- Ca2AsP3N8 in P1: DFT (r2SCAN) low-frequency dielectric constant 11.3
- SrCaNI in P-3m1, -0.5% (0001) biaxial strain: DFT (r2SCAN) low-frequency dielectric constant 14.0